DFT results

Lu2MnSe4 in Fd-3m by r2SCAN+rVV10 -> electrons per atom (filled shells, Lu 5d) 1.9, electrons per atom (filled shells, Lu 4f) 14, band centre from the valence band top (filled shells, Lu 4f) -4.33 eV, electrons per atom (filled shells, Mn 3d) 5.3, band centre from the valence band top (filled shells, Mn 3d) -2.78 eV, electrons per atom (filled shells, Se 4p) 4.8
BiCrS2 in P2/c, monoclinic by r²SCAN -> electrons per atom (filled shells, Bi 6s) 1.9, band centre from the Fermi level (filled shells, Bi 6s) -11.00 eV, electrons per atom (filled shells, Bi 6p) 2.7, band centre from the Fermi level (filled shells, Bi 6p) -3.17 eV, electrons per atom (filled shells, Cr 3d) 4.7, band centre from the Fermi level (filled shells, Cr 3d) -2.81 eV